DFT results

compound; system; theory; remark; initial-state In 1s binding-energy shift (relative to its element's mean in the defect-free film) [eV]; initial-state In 1s binding-energy shift (relative to the same atom without the defect) [eV]
amorphous InGaZnO4 generated with a cooling rate of 3 K/ps; "In atom (bonded to 5 O; 2.53 Å from the defect) at an O vacancy holding one H (charge +1; as H on metal; the missing O was bonded to 3 In and 1 Zn; nearest metals In at 2.1 Å, In at 2.1 Å, In at 2.5 Å, Zn at 2.7 Å and Ga at 3.1 Å)"; r2SCAN; "not checked against measurements; a learned potential made the glass; without the cell's charged background, about 0.2 eV higher per unit of positive charge; with the core hole its sign may differ"; 0.37; 0.40